Calculated properties

AMSET (on r2SCAN's bands) run on BeP2Zn2 [P4_2/nmc, no. 137], light: sun, lifetime: 1, gap: HSE06, bands: semilocal finished: electron mobility in the cell = 42.3 cm² V⁻¹ s⁻¹, hole drift mobility in the PV cell = 56.0 cm² V⁻¹ s⁻¹